Q: What does PBEsol on HSE06 geometries give for Zr on Al's site in wurtzite AlN (space group P63mc) (charge -1, spin 1, about C3v symmetry, nucleus: Al with 4 N at 1.86 to 1.93 Å, 2.84 Å from the atom with the most spin, mean of 3 alike)?
A: The quadrupole coupling eQVzz/h of ²⁷Al is 1.27 MHz and the net spin on the atom (in its Voronoi cell) is 0.074 electrons.